[r2SCAN+rVV10] Si(100)-(2×1), with one H on each dimer atom, surface Si atom (bonded to H and 2 Si, and to C of the adsorbate; 0.1 Å above the adsorbate-free surface's top heavy atom) beside reacted GaMe3 (split into C2H6Ga (on Si) and CH3 (on Si)), coverage 0.85 per nm² (remark: other products may be lower): d(Si–H) = 1.49 Å, minimum Si–Si bond length = 2.35 Å, length of the longest silicon–silicon bond = 2.36 Å, distance from surface Si to the bonded C atom of the adsorbate = 1.89 Å
[r2SCAN+rVV10] clean NiSi(010) (Pnma setting, b the shortest axis), surface Si atom (bonded to H, 4 Ni and Si; 0.1 Å above the adsorbate-free surface's top heavy atom) beside reacted HI (split into I (on Si) and H (on Si)), surface concentration Γ = 0.89 nm⁻² (remark: the thin slab distorts; the surface is metastable, as it has a lower form; other products may be lower): d(Si–H) = 1.50 Å, shortest Si–Ni bond length = 2.27 Å, max. Si-Ni bond distance = 2.45 Å, bond length d(Si-Si) = 2.48 Å